First-principles data

Crystal  Space group  Case  Functional  Result
orthorhombic Mg3PAs  #25  ε_biax = +1% in the (001) plane  PET-OMat-S (machine-learned potential)  strain energy per atom 1.563 meV per atom; average in-plane stress (tensile positive) 1.061 GPa
β-tridymite SiO2  P63/mmc  -3% uniaxial strain along [1-100]  non-SCC DFTB (tight binding)  strain energy per atom 7.059 meV per atom; axial stress under uniaxial loading (tensile positive) -4.558 GPa
zinc-blende aluminum phosphide  -  ε_biax = -2.4% in the (110) plane  TPSS  strain energy per atom 13.47 meV per atom; average in-plane stress (tensile positive) -4.368 GPa
MnCo4Ni3  P-4m2  -1.5% biaxial strain in the (100) plane  MEAM (force field)  strain energy per atom 4.085 meV per atom; average in-plane stress (tensile positive) -3.994 GPa